DFT (r2SCAN) predicts that titanium niobium aluminum carbide (TiNbAlC) [P-3m1, #164] has a color coordinate L* of 72, a color coordinate a* of 5, a CIELAB b* of -2 and a colour coordinate C* (CIELAB) of 5.
DFT (r2SCAN) gives Sc3Pd2Al9 intermetallic [Immm, #71] a color coordinate L* of 80, a color coordinate a* of 1, a CIELAB b* of 3 and a colour coordinate C* (CIELAB) of 3.
DFT (r2SCAN) predicts that ScPdCuIn intermetallic [F-43m, #216] has a color coordinate L* of 72, a color coordinate a* of 13, a CIELAB b* of 17 and a colour coordinate C* (CIELAB) of 22.
DFT (r2SCAN) predicts that hafnium titanium indium boride (Hf2TiInB) [P4/mmm, #123] has a color coordinate L* of 76, a color coordinate a* of -3, a CIELAB b* of -3 and a colour coordinate C* (CIELAB) of 4.